DFT results

r2SCAN+rVV10 run on PbIn2UCl8 (P2/m, No. 10) finished: in-plane effective electron mass m*_e,∥ = 12 mₑ, electron effective mass m_n* (density of states) = 8.6 mₑ, N_C (300 K) = 6.3e+20 per cm³, energy separation to the next conduction band of the same spin = 0.00 eV, separation between the spin-up and spin-down conduction band minima = 0.83 eV, hole effective mass m_h* = 3.7 mₑ
r2SCAN+rVV10 run on ZnSbO2Br (P21/m, No. 11) finished: in-plane effective electron mass m*_e,∥ = 1.2 mₑ, electron effective mass m_n* (density of states) = 1.1 mₑ, N_C (300 K) = 2.9e+19 per cm³, energy difference between the first and second conduction bands = 0.80 eV, hole effective mass m_h* = 1.2 mₑ, hole mass m_h along the layers = 1.9 mₑ
r2SCAN+rVV10 run on NpTeCl (Pmmn, No. 59) finished: in-plane effective electron mass m*_e,∥ = 3.0 mₑ, electron effective mass m_n* (density of states) = 7.8 mₑ, N_C (300 K) = 5.5e+20 per cm³, energy separation to the next conduction band of the same spin = 0.01 eV, hole effective mass m_h* = 1.0 mₑ, hole mass m_h along the layers = 0.69 mₑ
r2SCAN+rVV10 run on CeBr3F (Pmma, No. 51) finished: in-plane effective electron mass m*_e,∥ = 13 mₑ, electron effective mass m_n* (density of states) = 24 mₑ, N_C (300 K) = 2.9e+21 per cm³, energy difference between the first and second conduction bands = 0.00 eV, hole effective mass m_h* = 2.1 mₑ, hole mass m_h along the layers = 2.0 mₑ
r2SCAN+rVV10 run on C6H12Cl4Hg2N4 (Fddd, No. 70) finished: in-plane effective electron mass m*_e,∥ = 0.71 mₑ, electron effective mass m_n* (density of states) = 0.79 mₑ, N_C (300 K) = 1.7e+19 per cm³, energy difference between the first and second conduction bands = 0.11 eV, hole effective mass m_h* = 6.5 mₑ, hole mass m_h along the layers = 6.4 mₑ
r2SCAN+rVV10 run on Pd2AuF6 (C2/m, No. 12) finished: in-plane effective electron mass m*_e,∥ = 5.7 mₑ, electron effective mass m_n* (density of states) = 15 mₑ, N_C (300 K) = 1.5e+21 per cm³, energy separation to the next conduction band of the same spin = 0.16 eV, hole effective mass m_h* = 2.4 mₑ, hole mass m_h along the layers = 3.0 mₑ
r2SCAN+rVV10 run on YTeBr (Pmmn, No. 59) finished: in-plane effective electron mass m*_e,∥ = 0.84 mₑ, electron effective mass m_n* (density of states) = 1.7 mₑ, N_C (300 K) = 5.7e+19 per cm³, energy difference between the first and second conduction bands = 0.00 eV, hole effective mass m_h* = 0.52 mₑ, hole mass m_h along the layers = 0.35 mₑ
r2SCAN+rVV10 run on CeS2Cl5 (P1, No. 1) finished: in-plane effective electron mass m*_e,∥ = 2.7 mₑ, electron effective mass m_n* (density of states) = 4.1 mₑ, N_C (300 K) = 2.1e+20 per cm³, energy separation to the next conduction band of the same spin = 0.22 eV, separation between the spin-up and spin-down conduction band minima = 0.00 eV, density-of-states mass m_d* for holes = 21 mₑ
r2SCAN+rVV10 run on C3H5F5N2O2V2 (P21, No. 4) finished: in-plane effective electron mass m*_e,∥ = 8.2 mₑ, electron effective mass m_n* (density of states) = 12 mₑ, N_C (300 K) = 1e+21 per cm³, energy separation to the next conduction band of the same spin = 0.00 eV, separation between the spin-up and spin-down conduction band minima = 0.04 eV, density-of-states mass m_d* for holes = 19 mₑ
r2SCAN+rVV10 run on AmS2Cl2 (C2/m, No. 12) finished: in-plane effective electron mass m*_e,∥ = 3.7 mₑ, electron effective mass m_n* (density of states) = 5.5 mₑ, N_C (300 K) = 3.2e+20 per cm³, energy separation to the next conduction band of the same spin = 0.10 eV, hole effective mass m_h* = 2.5 mₑ, hole mass m_h along the layers = 4.9 mₑ
r2SCAN+rVV10 run on C32H28Co3N6O10 (P-1) finished: in-plane effective electron mass m*_e,∥ = 4.6 mₑ, electron effective mass m_n* (density of states) = 3.7 mₑ, N_C (300 K) = 1.8e+20 per cm³, energy separation to the next conduction band of the same spin = 0.22 eV, separation between the spin-up and spin-down conduction band minima = 0.10 eV, density-of-states mass m_d* for holes = 11 mₑ
r2SCAN+U+rVV10 run on NaMn5Cl12 (C2/m, No. 12) finished: in-plane effective electron mass m*_e,∥ = 3.8 mₑ, electron effective mass m_n* (density of states) = 5.2 mₑ, N_C (300 K) = 3e+20 per cm³, energy separation to the next conduction band of the same spin = 4.53 eV, separation between the spin-up and spin-down conduction band minima = 3.50 eV, hole effective mass m_h* = 14 mₑ
r2SCAN+U+rVV10 run on ZrTiBr4 (Cm, No. 8) finished: in-plane effective electron mass m*_e,∥ = 3.8 mₑ, electron effective mass m_n* (density of states) = 9.1 mₑ, N_C (300 K) = 6.9e+20 per cm³, energy separation to the next conduction band of the same spin = 0.02 eV, hole effective mass m_h* = 1.3 mₑ, hole mass m_h along the layers = 0.91 mₑ
r2SCAN+rVV10 run on Ba(NH3)2S2 (P-1, No. 2) finished: in-plane effective electron mass m*_e,∥ = 0.41 mₑ, electron effective mass m_n* (density of states) = 1.1 mₑ, N_C (300 K) = 2.8e+19 per cm³, energy difference between the first and second conduction bands = 0.10 eV, hole effective mass m_h* = 1.6 mₑ, hole mass m_h along the layers = 1.1 mₑ
r2SCAN+rVV10 run on Sc2Br3Cl (C2/m) finished: in-plane effective electron mass m*_e,∥ = 1.6 mₑ, electron effective mass m_n* (density of states) = 5.8 mₑ, N_C (300 K) = 3.5e+20 per cm³, energy separation to the next conduction band of the same spin = 0.03 eV, separation between the spin-up and spin-down conduction band minima = 0.02 eV, hole effective mass m_h* = 4.2 mₑ
r2SCAN+rVV10 run on TaSe2 (Fmm2) finished: in-plane effective electron mass m*_e,∥ = 1.4 mₑ, electron effective mass m_n* (density of states) = 2.7 mₑ, N_C (300 K) = 1.1e+20 per cm³, energy separation to the next conduction band of the same spin = 0.24 eV, hole effective mass m_h* = 1.4 mₑ, hole mass m_h along the layers = 1.1 mₑ